Compound  Space group  Case  Functional  Remark  Result
Si-I  -  F_i–As_Si center, ground-state structure at each charge state q  DD-r2SCAN  the pair may not be bound  relaxation volume in charge state +2 with the Fermi level at the valence band maximum 15.6 Å3; defect relaxation volume in charge state +2 at EF = E_CBM 10.2 Å3; lower bound over defect orientations of the formation energy change per unit tensile biaxial strain in the (001) plane, charge +2, Fermi level at VBM -123 meV/%; biaxial strain coefficient of the defect formation energy ((001) plane, tensile positive), highest value over all orientations, charge state +2, Fermi energy at the valence-band edge -121 meV/%; strain sensitivity of the defect formation energy under [110] uniaxial tensile stress, signed minimum over orientations (q = +2, Fermi level at VBM) -101 meV/%; strain coefficient of the formation energy (tension positive) for uniaxial loading along [110] with free lateral relaxation, most positive over orientations, charge +2, Fermi level at EV -13 meV/%
RuAl  Pm-3m  V on Ru's site  r2SCAN  -  ΔV_rel, 216-site supercell 2.7 Å3; separation between the defect atom and its nearest Ru neighbour 2.63 Å; distance of the V defect atom from the centre of its site 0.19 Å; net atomic charge of the V defect atom from Bader analysis 0.81 e
cubic diamond (C)  -  point defect O_C, ground-state structure at each charge state q  DD-r2SCAN  the spin is unsure  V_rel (q = 0) 4.2 Å3; minimum dE_f/dε over defect orientations for biaxial tensile strain in the (001) plane, charge state 0 -279 meV/%; upper bound over defect orientations of the formation energy change per unit tensile biaxial strain in the (001) plane, defect charge 0 -103 meV/%; strain derivative of the defect formation energy for uniaxial stress along [110] (tensile strain positive), charge state 0, minimum over defect orientations -158 meV/%; maximum ∂E_form/∂ε over orientations, uniaxial tension along [110] with lateral relaxation, charge state 0 57 meV/%
monoclinic HfO2  -  point defect Ag_Hf, ground-state structure at each charge state q  DD-r2SCAN  not checked against measurements  relaxation volume in charge state -3 with the Fermi level at the valence band maximum 13.9 Å3; defect relaxation volume in charge state -3 at EF = E_CBM 10.2 Å3; slope of defect formation energy vs. (001) biaxial tensile strain, charge state -3, Fermi level at VBM -313 meV/%; strain coefficient of the formation energy for uniaxial stress along [100], tension positive, charge state q = -3, EF = VBM -190 meV/%